First-principles data

## B3N2P in Imm2
DFT (PBE) results
mass density: 3.254 g cm⁻³
avg. NN distance rNN: 1.648 Å
unit-cell edge length a: 2.791 Å
b lattice parameter: 8.440 Å
lattice constant c: 3.961 Å
mean distance between the phosphorus site and the 4 closest atoms: 1.888 Å